Simulation summary

| formula | case | method | remark | result |
|---|---|---|---|---|
| gaseous Zr(OiPr)2 | name: diisopropoxozirconium | ωB97M-V//ωB97X-D3(BJ) | not checked against measurements | VDE of the anion 0.83 eV |
| reduced-density amorphous InGaZnO4 (ρ = 4.75 g cm⁻³) | O atom (bonded to 1 In, 1 Ga and 1 Zn; 3.22 Å from the defect) at an O vacancy holding two H (charge +2; as one H on metal and a hydroxyl; the missing O was bonded to 2 In and 1 Zn; nearest metals In at 2.0 Å, Zn at 2.5 Å, Zn at 2.8 Å, Zn at 3.7 Å and Ga at 4.0 Å) | HSE06 on r2SCAN geometries | such values missed their lab check; a learned potential made the glass; includes a lasting rearrangement of the glass | ¹⁷O C_Q 6.07 MHz |